Computed values

- Sr2Pt3Ge (space group R-3m): DFT-r2SCAN frequency of the lowest Γ-point optical mode (negative values denote imaginary frequencies) 66.93 cm⁻¹
- Al$_4$CuRu (space group R$\bar{3}$m, No. 166): DFT-r2SCAN average volume per atom 16.3 Å³/atom
- SnRhCo$_2$Y$_2$ (space group C2/m, No. 12), in the Y$_2$Co$_2$RhGe lattice: DFT-PBEsol frequency of the lowest Γ-point optical mode (negative values denote imaginary frequencies) 69.14 cm⁻¹
- Sr$_2$GeO$_4$ (space group P2$_1$/m, No. 11), at 6 gigapascals: DFT-PBEsol (remark: without LO-TO splitting) maximum zone-center phonon frequency (no LO-TO splitting) 757 cm⁻¹
- Bi$_3$AuPt (space group P2$_1$/m, No. 11): HISS average volume per atom 25.8 Å³/atom
- TiO2(B) (space group C2/m), +1% uniaxial strain along [001]: DFT-PBEsol frequency of the lowest Γ-point optical mode (negative values denote imaginary frequencies) 125.6 cm⁻¹, direction-averaged optical dielectric constant 6.062, direction-averaged n(0) 2.462; vs experiment: unstrained TiO2 (phase not stated): refractive index 2.5 (powder); unstrained TiO2 (rutile, P42/mnm): electronic permittivity 7.37 (weighted mean over directions)
- GaInS$_2$ (space group R3m, No. 160), (0001) in-plane biaxial strain of -3%: DFT (LDA) total energy per atom referenced to zero strain 16.87 meV per atom, average in-plane normal stress (+ tensile, − compressive) -4.068 GPa
- SnSTe (space group I2$_1$2$_1$2$_1$, No. 24), -1% axial strain in the [100] direction: PBEsol+D3 (remark: doubtful: it relaxed to a cell whose proportions differ from the given one's by over 8%) total energy per atom referenced to zero strain 0.282 meV per atom, longitudinal stress in uniaxial tension (+) or compression (−) -0.279 GPa
- MgBaO$_2$ (space group P3$_1$21, No. 152): rigid-ion Morse (force field) ΔE relative to P4/nmm 67.40 meV per atom
- NbLiF$_6$ (space group Fm$\bar{3}$m, No. 225): PBE0 theoretical energy band gap 8.31 eV
- pyrite-type SiO$_2$, at 3 gigapascals: DFT-PBEsol static relative permittivity 14.6; vs experiment: SiO2 (amorphous) at ambient pressure: static permittivity 3.9 (298 K)
- GaAgSe$_2$O$_8$ (space group C2/m, No. 12), (001) in-plane biaxial strain of -1%: r²SCAN+D3(BJ)-ATM theoretical minimum direct band gap 2.002 eV
- rhombohedral Ni$_3$C, (0001) in-plane biaxial strain of +2.4%: DFT-PBEsol density of electronic states g(E) within roughly 0.2 eV on either side of the Fermi level 0.642 states/eV per atom, total energy per atom referenced to zero strain 9.421 meV per atom, average in-plane normal stress (+ tensile, − compressive) 6.441 GPa
- Sn$_2$Na$_2$O$_5$ (space group C2/m, No. 12): MACE-MPA-0 (machine-learned potential) arithmetic mean of the Voigt and Reuss shear moduli 23.45 GPa, VRH-averaged elastic modulus E 61.59 GPa, Poisson's ratio (Hill) 0.313, aggregate compressional wave velocity V$_P$ 4.657 km/s, polycrystalline transverse sound velocity 2.429 km/s, Debye temperature (elastic) 315.5 K
- CdMgLa$_2$ (space group P4/mmm, No. 123): DFT-PBEsol frequency of the lowest Γ-point optical mode (negative values denote imaginary frequencies) 81.32 cm⁻¹
- AuGaSe2 (space group I-42d), on the lattice of AgGaSe2: DFT-HSE06 theoretical energy band gap 0.22 eV